compound, space group, functional, result
SrPt2GeSi, "P4/nmm, No. 129", r2SCAN, PDOS(EF) of strontium 4d orbitals per eV per atom of Sr 0.37; PDOS(EF) of platinum 5d orbitals per eV per atom of Pt 0.33; PDOS(EF) of germanium 4s orbitals per eV per atom of Ge 0.032; PDOS(EF) of germanium 4p orbitals per eV per atom of Ge 0.45; PDOS(EF) of silicon 3p orbitals per eV per atom of Si 0.34
BaCu2F8, "P-1, No. 2", r2SCAN, effective mass of electrons at an angle of 3° to the crystallographic c axis 3.0 m_0; electron effective mass at 5° from the normal to the bc plane 6.3 m_0
yttrium trifluoride, "P63cm, No. 185", HSE06, calculated direct gap Eg^dir 10.10 eV; calculated energy gap including spin-orbit interaction 10.07 eV
Hf9W4As, "P63/mmc, No. 194", r2SCAN, average QTAIM atomic volume of Hf 18.2 Å^3; average QTAIM atomic volume of W 23.5 Å^3; average QTAIM atomic volume of As 25.3 Å^3
SrNi2In3, "Cmcm, No. 63", r2SCAN, R at λ = 450 nm 52 %; R at λ = 550 nm 47 %; R at λ = 633 nm 51 %; R at λ = 650 nm 51 %
Ba3YTe4, Cmmm, r2SCAN+rVV10, R at λ = 450 nm 25 %; R at λ = 550 nm 17 %; R at λ = 633 nm 14 %; R at λ = 650 nm 13 %
Ti4CoGe, "P4/mcc, No. 124", r2SCAN, largest spin magnetic moment in an atom-centered sphere 0.44 Bohr magnetons; mean spin splitting ⟨ΔEs⟩ of the filled bands (topmost 1 eV) 0.044 eV; avg. spin splitting (CBM to CBM + 1 eV) 0.052 eV; highest degree of spin polarisation of an electric current 7 %
Ca3Ni4Al4, I-43m, r2SCAN, C_abs/V of a small sphere in water (400–700 nm) 25 μm²/μm³; C_abs/V of a small sphere in water (700–1350 nm) 6.0 μm²/μm³
CsInP2S7, "C2, No. 5", r2SCAN+rVV10, NN P–S separation 2.02 angstrom; NN In–S separation 2.60 angstrom; NN Cs–S separation 3.53 angstrom
Ba3Pd3In8, Immm, r2SCAN, formation energy -0.60 eV per atom
Tl2Ra2Ca2Cu3O10, "Imm2, No. 44", r2SCAN+U, Cu spin moment magnitude (with SOC) 0.54 Bohr magnetons
Cs3Sr2Br7, "I4/mmm, No. 139", r2SCAN+rVV10, energy offset between the first and second valence bands 0.00 eV